compound  symmetry  system  functional  result
InAl<sub>3</sub>PAs<sub>3</sub>  Pmm2  at 8 GPa  r²SCAN+D3(BJ)-ATM  lowest zone-center optical phonon frequency (negative if imaginary) 49.93 cm-1; average electronic part of the relative permittivity 8.346; isotropically averaged refractive index n(λ → ∞) 2.889
ScPd5As  P4/mmm  -  PBEsol  lowest zone-center optical phonon frequency (negative if imaginary) 101.5 cm-1; phonon resistivity ρ<sub>ph</sub> perpendicular to c at room temperature 22.06 μΩ·cm; phonon-limited resistivity along the c axis at room temperature 11.84 μΩ·cm; electron-phonon coupling parameter 0.171; average distance an electron travels between collisions at room temperature 25.54 nm
Na<sub>4</sub>InI<sub>5</sub>  Immm  on the lattice of Na4AgI5  PET-MAD-S 1.6 (machine-learned potential)  lowest zone-center optical phonon frequency (negative if imaginary) 24.15 cm-1
SnB2ZrS3O3  P1  -  PBE0-1/3  lowest zone-center optical phonon frequency (negative if imaginary) 59.96 cm-1